Calculated properties

formula; case; method; remark; E(adsorbate/surface) − E(surface) − ½E([AlMe2Cl]2) [eV]
AlMe2Cl adsorbed on amorphous HfO2 with 6.7 OH per nm²; adsorbed without dissociation, 0.84/nm²; rev-vdW-DF2//r2SCAN+rVV10; "not checked against measurements; one small patch, and a learned potential made the glass"; -1.24